Calculations on hcp Y [P63/mmc, No. 194] with RPBE yield a density of electronic states g(E) within roughly 0.2 eV on either side of the Fermi level of 1.921 states/eV per atom and a ⟨vF⟩ of 2.682 10⁵ m/s.
Experimentally, La (Fm-3m) has a C11 of 34.5 GPa (fcc, single crystal, 298 K, metastable fcc phase) and a C12 of 20.4 GPa (fcc, single crystal, 298 K, metastable fcc phase). Experimentally, La (α, P63/mmc) has a shear modulus of 14.3 GPa (298 K). Experimentally, La (α, hexagonal, P63/mmc) has a Young's modulus of 38.5 GPa. Calculations on face-centered cubic La with GGA-PBE yield a density of electronic states g(E) within roughly 0.2 eV on either side of the Fermi level of 1.935 states/eV per atom, a ⟨vF⟩ of 3.920 10⁵ m/s, a modulus of rigidity (Hill average) of 14.92 GPa, an E_Hill of 37.35 GPa, a single-crystal elastic constant C11 of 38.20 GPa and a single-crystal elastic constant C12 of 18.49 GPa.
With GGA-PBEsol, we obtain for A15 V3Sn [Pm-3n] a density of electronic states g(E) within roughly 0.2 eV on either side of the Fermi level of 1.460 states/eV per atom.
With GGA-PBE, we obtain for Be [P63/mmc, No. 194] (+1.5% biaxial strain in (10-10), no Poisson relaxation) a density of electronic states g(E) within roughly 0.2 eV on either side of the Fermi level of 0.062 states/eV per atom, a free-carrier plasma energy averaged over all directions of 5.468 eV, a ρ × λ (directional average) of 20.52 10⁻¹⁶ Ω m², an E_strained − E_unstrained of 3.559 meV/atom and an average in-plane stress (σxx + σyy)/2 (tensile > 0) of 4.809 GPa.
As measured, Tc (P63/mmc) has a shear modulus of 122 GPa (hcp, polycrystal, 298 K) and a Young's modulus of 328 GPa (hcp, polycrystal, 78 K). With GGA-PBEsol, we obtain for hcp Tc [P63/mmc, No. 194] a density of electronic states g(E) within roughly 0.2 eV on either side of the Fermi level of 1.026 states/eV per atom, a ⟨vF⟩ of 5.310 10⁵ m/s, a modulus of rigidity (Hill average) of 155.9 GPa, an E_Hill of 404.1 GPa, a single-crystal elastic constant C11 of 540.3 GPa and a single-crystal elastic constant C12 of 241.0 GPa.
Calculations on Cu2Al3 [P-3m1] (+2% biaxial strain in the (0001) plane, other dimensions held) with GGA-PBE yield a density of electronic states g(E) within roughly 0.2 eV on either side of the Fermi level of 0.278 states/eV per atom.
With GGA-PBE, we obtain for Zr2Ni [I4/mcm, No. 140] (at a pressure of 6 GPa) a density of electronic states g(E) within roughly 0.2 eV on either side of the Fermi level of 1.026 states/eV per atom.
Calculations on δ-Al3Ni2 (+1% [0001] uniaxial strain) with GGA-PBEsol yield a density of electronic states g(E) within roughly 0.2 eV on either side of the Fermi level of 0.261 states/eV per atom, a free-carrier plasma energy averaged over all directions of 5.379 eV, an intraband plasma energy for polarisation parallel to the basal plane of 5.754 eV, an intraband plasma energy for polarisation parallel to the c axis of 4.536 eV, a ρ × λ (directional average) of 13.37 10⁻¹⁶ Ω m² and a ρ0λ within the basal plane of 11.77 10⁻¹⁶ Ω m².
With r²SCAN, we obtain for WGeSi [Fdd2, No. 43] (same cell size and shape as TiGeSi) a density of electronic states g(E) within roughly 0.2 eV on either side of the Fermi level of 0.276 states/eV per atom, a free-carrier plasma energy averaged over all directions of 2.674 eV and a ρ × λ (directional average) of 30.57 10⁻¹⁶ Ω m².
With WC, we obtain for TaHfC2 [P4/mmm, No. 123] (same cell size and shape as TaNbC2) a density of electronic states g(E) within roughly 0.2 eV on either side of the Fermi level of 0.259 states/eV per atom and a ⟨vF⟩ of 8.136 10⁵ m/s.
Experiment gives Au (Fm-3m) at ambient pressure a plasma energy of 8.6 eV (Drude fit to optical data). With GGA-PBEsol, we obtain for Au [Fm-3m] (at 4 GPa) a density of electronic states g(E) within roughly 0.2 eV on either side of the Fermi level of 0.280 states/eV per atom, a ⟨vF⟩ of 13.45 10⁵ m/s, a free-carrier plasma energy averaged over all directions of 9.036 eV and a ρ × λ (directional average) of 8.234 10⁻¹⁶ Ω m².
With GGA-PBE, we obtain for B2 YZn a density of electronic states g(E) within roughly 0.2 eV on either side of the Fermi level of 1.153 states/eV per atom, a ⟨vF⟩ of 2.889 10⁵ m/s, a free-carrier plasma energy averaged over all directions of 4.162 eV and a ρ × λ (directional average) of 10.06 10⁻¹⁶ Ω m².